Computed values

Compound & Symmetry & System & Theory & Remark & Result \\
\hline
kotulskite (PdTe) & P63/mmc & (10-10) surface, 14.4 Å film & HSE06 hybrid DFT & doubtful: it includes the strain energy of another functional's geometry & surface formation energy 0.40 J m⁻² \\
AgInHfS3 & Cmcm & (110) surface, 3.5 Å film & r2SCAN meta-GGA & - & electron affinity χ 4.44 eV \\